Q: What does r2SCAN give for a pair of substitutional chlorine (replacing molybdenum) and interstitial nitrogen atoms in Mo (molybdenum) (space group Im3̄m) (108-atom host supercell, defects separated by 2.41 Å, no host atom adjacent to both, 5 molybdenum atoms next to the nitrogen)?
A: The relaxation volume change ΔV_rel on pairing is -1.8 Å3, the max. displacement of a matrix atom is 0.27 angstrom, the QTAIM atomic charge q(Cl) is -0.78 e, the nearest Cl–Mo separation is 2.36 angstrom, the distance of the chlorine atom from its nominal lattice position is 0.97 angstrom and the QTAIM atomic charge q(N) is -1.39 e.

Q: What does r2SCAN give for the fluorine-oxygen complex with each atom occupying its own nickel vacancy in an off-centre position in NiAl (nickel monoaluminide) (space group Pm3̄m) (CsCl prototype, supercell of 108 sites, d = 2.57 Å, d_site = 2.86 Å, no host neighbours in common, F next to 4 Al, O next to 4 Al and 1 Ni)?
A: The relaxation volume change ΔV_rel on pairing is -2.6 Å3, the max. displacement of a matrix atom is 0.28 angstrom, the QTAIM atomic charge q(F) is -1.04 e, the nearest F–Al separation is 2.00 angstrom, the distance of the fluorine atom from its nominal lattice position is 1.45 angstrom and the QTAIM atomic charge q(O) is -1.70 e.